MACE-MPA-0 (machine-learned potential) predicts that the (001) surface of CaMgO4 (P21/c) (5.2 Å film) has a surface energy of 0.7 J/m².

PET-OMat-S (machine-learned potential) gives a (100)-oriented K<sub>5</sub>Cl<sub>3</sub>Br<sub>2</sub> surface (Immm) (4.5-Å-thick slab) a surface energy of 0.2 J/m².